Simulation summary

We ran r2SCAN meta-GGA on the (Lu_Hf–S_O) defect complex in m-HfO2 (charge +3, on the O site with 3 Hf at 2.04 to 2.14 Å, atom: O with 1 S at 1.58 Å, 1 Hf at 2.21 Å and 1 Lu at 2.33 Å, 1.6 Å from the defect) and found that its net Bader charge on O in the ground state is -1.30 e and its Bader charge difference Δq of O (defective minus pristine crystal) is 0.00 e.
When vanadium (V, which isn't a vacancy) on La's site in hexagonal La2O3 (space group P-3m1) (charge +2, atom: O with 5 La at 2.40 to 2.85 Å, 3.6 Å from the defect) is calculated with r2SCAN meta-GGA, the net Bader charge on O in the ground state is -1.40 e and the Bader charge difference Δq of O (defective minus pristine crystal) is 0.04 e.
When O on C's site at the double Shockley stacking fault (6,2) on (0001) in SiC (space group P63mc) (4H polytype, Zhdanov numbers counted towards the Si face, charge 0) is calculated with r2SCAN meta-GGA, the Bader charge of O at the site nearest the fault plane is -1.72 e, the d_min(O–X) at the site nearest the fault plane, X = any neighboring atom is 1.876 angstrom, the Q_Bader(O), far from the fault is -1.70 e, the nearest-neighbor distance of O far from the fault is 1.674 angstrom and the V_rel (far from the fault) is 2.8 Å³.
When a surface O atom (bonded to Ga, and to W of the adsorbate; 0.7 Å above the adsorbate-free surface's top heavy atom) beside reacted WF6 (split into F5W (on Ga and O) and F (on Ga)) on bare (010) face of beta-Ga2O3 (adsorbed at an areal density of 0.73/nm²) is calculated with r²SCAN on r²SCAN+rVV10 geometries (remark: the surface is metastable, as it has a lower form; other products may be lower), the O Bader charge (ground state) is -1.04 e and the final-state Bader charge of O, including the core-hole charge is -0.66 e.